First-principles data

- baddeleyite-type HfO2, Co in an interstitial position, net spin 1 μB at charge 0 and 0 μB at charge -1: DFT-HSE06 (remark: a lower electronic state was found; the host also self-traps holes; such values missed their lab check) emission width at 0 K (hole capture at charge -1) 0.48 eV
- β-Si3N4, substitutional S impurity at the N site, on the N site with 3 Si neighbours at a mean 1.74 Å, net spin 1 μB at charge -2 and 0 μB at charge -3, in a metastable form at charge -2: HISS (remark: it has rearranged away from the named sites; one charge is never the lowest (negative U); such values missed their lab check) emission width at 0 K (hole capture at charge -3) 0.47 eV
- 4H-SiC (P63mc), vacant C site paired with a vacant C site, on the hexagonal site of C and the quasi-cubic site of C, net spin 0 μB at charge +2 and 1 μB at charge +1: DFT-HSE06 (remark: such values missed their lab check) emission width at 0 K (electron capture at charge +2) 0.39 eV, emission width at 0 K (hole capture at charge +1) 0.39 eV